Q: What does LDA give for Cr4Co2CAs in P-3m1 (same cell size and shape as Cr4Zn2CAs)?
A: The density of states within about 0.2 eV of the Fermi energy is 1.227 states/eV per atom and the maximum local spin moment is 0.000 μ_B.

Task: estimate the PBEsol result for La2NiAl4Ge2 in I4/mmm (ε_biax = +1.2% in the (100) plane).
Answer: density of states within about 0.2 eV of the Fermi energy 0.506 states/eV per atom, strain-induced change in total energy 2.925 meV atom⁻¹ and mean in-plane stress (negative in compression) 1.983 GPa

Q: What does PBEsol+SOC give for Ca2MgAg4Al3 in P-4m2?
A: The density of states within about 0.2 eV of the Fermi energy is 0.469 states/eV per atom.

Task: estimate the TM result for PbO2 in I41/amd.
Answer: density of states within about 0.2 eV of the Fermi energy 0.496 states/eV per atom